First-principles data

crystal  case  functional  remark  result
bare Si(001)-2×1 surface  reaction Sb2(g) → Sb2* (adsorption of a growth species), 2.36 nm² surface cell  RPBE//r²SCAN+rVV10  not checked against measurements  adsorption energy (negative if bound) -3.48 eV
surface-bound atomic silicon on molybdenum (111)  1.9 × 10¹⁴ Si atoms/cm², lowest-energy position  BEEF-vdW on rescaled rev-vdW-DF2 geometries  the same calculation in rev-vdW-DF2 missed its lab check on pure metals  adsorption energy (Si taken from solid Si, negative if exothermic) -1.57 eV
atomic O on the stepped Ru(10-15) surface  1.0 O atoms/nm², most stable site  RPBE on rescaled rev-vdW-DF2 geometries  the same calculation in rev-vdW-DF2 missed its lab check on pure metals  adsorption energy (O taken from gaseous H2O minus H2, negative if exothermic) -0.55 eV
AlMe3 adsorbed on Ge(111) with one Cl on each top Ge atom  molecular adsorption, coverage 0.80 nm⁻²  r²SCAN+rVV10  not checked against measurements  adsorption energy (against half a free Al2Me6 molecule) 0.19 eV
one HF molecule on free-standing monolayer h-BN with a divacancy  -  rev-vdW-DF2 on r²SCAN+rVV10 geometries  r2SCAN+rVV10 missed its lab check on the few such cases measured; the molecule can also react with the sheet  adsorption energy (in its physisorption well, negative if bound) -0.320 eV
AlMe3 adsorbed on hydroxylated anatase TiO2(001), with 4.7 terminal OH per nm²  coverage 0.78 per nm², intact  rev-vdW-DF2//r²SCAN+rVV10  not checked against measurements; the real surface's reconstruction is left out; at best metastable, as a reacted form is lower in r2SCAN+rVV10  adsorption energy (against half a free Al2Me6 molecule) -0.72 eV
AlMe2Cl adsorbed on fluorinated bixbyite Y2O3(111), with 9.3 F per nm²  molecular adsorption, coverage 0.52 nm⁻²  ωB97M-V//r²SCAN+rVV10  not checked against measurements; one of several forms of this termination  adsorption energy (against half a free [AlMe2Cl]2 molecule) -2.00 eV
AlMe3 adsorbed on fluorinated bixbyite In2O3(111), with 3.4 bridging F per nm²  molecular adsorption, coverage 0.56 nm⁻²  ωB97M-V//r²SCAN+rVV10  not checked against measurements; at best metastable, as a reacted form is lower in r2SCAN+rVV10  adsorption energy (against half a free Al2Me6 molecule) -1.57 eV
AlMe3 adsorbed on fluorinated hexagonal La2O3(0001), with 15.0 F per nm²  coverage 0.83 per nm², intact  r²SCAN+rVV10  not checked against measurements; one of several forms of this termination; the surface is metastable, as it has a lower form  adsorption energy (against half a free Al2Me6 molecule) -0.90 eV
defect-free freestanding 1H-MoSe2 monolayer with one Ne atom on it  -  RPBE-D3(0) on r²SCAN+rVV10 geometries  r2SCAN+rVV10 missed its lab check on the few such cases measured  adsorption energy (in its physisorption well, negative if bound) -0.038 eV; energy relative to the free gas (in its well within the opening) 7.12 eV
AlMe3 adsorbed on hydroxylated monoclinic HfO2(-111), with 2.3 terminal OH, 2.3 bridging OH and 2.3 H2O per nm²  coverage 0.76 per nm², intact  rev-vdW-DF2//r²SCAN+rVV10  not checked against measurements; a bond of the surface opens  adsorption energy (against half a free Al2Me6 molecule) -0.87 eV
AlCl3 on a-SiO2 with 4.1 F per nm²  molecular adsorption, coverage 0.69 nm⁻²  HSE06-D3//r²SCAN+rVV10  not checked against measurements; one small patch, and a learned potential made the glass; the surface is metastable, as it has a lower form  adsorption energy (against half a free Al2Cl6 molecule) -0.19 eV
adsorbed Si atom on RuAl(100) with Al termination  1.4 × 10¹⁴ Si atoms/cm², lowest-energy position  rev-vdW-DF2  this method missed its lab check on pure metals  adsorption energy (Si taken from solid Si, negative if exothermic) 0.15 eV
AlCl3 adsorbed on fluorinated monoclinic ZrO2(001), with 7.5 bridging F per nm²  coverage 0.93 per nm², intact  r²SCAN+rVV10  not checked against measurements  adsorption energy (against half a free Al2Cl6 molecule) -1.59 eV
AlMe2Cl adsorbed on hydroxylated α-Al2O3(0001), with 15.3 bridging OH per nm²  molecular adsorption, coverage 0.73 nm⁻²  rev-vdW-DF2//r²SCAN+rVV10  not checked against measurements  adsorption energy (against half a free [AlMe2Cl]2 molecule) -1.16 eV
clean InP(001)-(2×4) with surface heterodimers  reaction GaCl(g) → GaCl* (adsorption of a growth species), 2.77 nm² surface cell  ωB97M-V//r²SCAN+rVV10  not checked against measurements; a bond of the slab itself opens  adsorption energy (negative if bound) -1.17 eV